Calculated properties

We ran r2SCAN+rVV10 on NOClF4 in I4cm and found that its formation energy from the elements is -0.67 eV atom⁻¹. We ran DFT (r2SCAN) on Ag4RhF7 in C2/m and found that its formation energy from the elements is -1.35 eV atom⁻¹.